Within DFT (PBEsol), the (11-20) surface of Rh2Co4Pt (R3m) (6.5 Å film) is found to have a net magnetization of 1.3 μ_B/atom.
a (11$\bar{2}$0)-oriented hexagonal NiCsBr$_{3}$ surface (P6$_{3}$/mmc) (7.4 Å thin film) was studied in DFT (PBEsol), where its net magnetization equals 0.4 μ_B/atom.
a (100)-oriented tetragonal CeKSe$_{4}$ surface (P4/nbm) (12.5 Å thin film) was studied in DFT (r2SCAN), where its net magnetization equals 0.2 μ_B/atom.
Within DFT (r2SCAN), tetragonal Ga$_{8}$Ru$_{5}$CoFe$_{2}$ (I4/mmm) (remark: doubtful) is found to have a net magnetization of 0.3 μ_B/atom.
Within r2SCAN+SOC, a (10$\bar{1}$0)-oriented trigonal CrKS$_{2}$ surface (P$\bar{3}$m1) (12.4 Å thin film) is found to have a net magnetization of 0.7 μ_B/atom.
a (110)-oriented monoclinic MoCsO$_{3}$ surface (P2$_{1}$/m) (8.0 Å thin film) was studied in BLYP, where its net magnetization equals 0.2 μ_B/atom.
Within HSEsol, a (100)-oriented orthorhombic Ru$_{2}$ScKO$_{6}$ surface (Imm2) (5.6 Å thin film) is found to have a net magnetization of 0.4 μ_B/atom.
The (0001) surface of NpBr3 (P63/m) (6.5 Å film) was studied in hybrid DFT (HSE06), where its net magnetization equals 1.0 μ_B/atom.
monoclinic ZnNi$_{4}$O$_{5}$ (C2/m) was studied in HISS (remark: not the ground state), where its net magnetization equals 0.8 μ_B/atom.
a (010)-oriented triclinic RuVO$_{3}$ surface (P$\bar{1}$) (4.2 Å thin film) was studied in DFT (r2SCAN), where its net magnetization equals 0.0 μ_B/atom.
Within HSEsol, a (001) film of Co2Ni (about 10 Å thick ({100} on the underlying cubic axes), with Fe for the outermost Co) is found to have a net magnetization of 1.8 μ_B/atom.
Sr2UCuAgS5 (Cm) was studied in optPBE-vdW, where its net magnetization equals 0.2 μ_B/atom.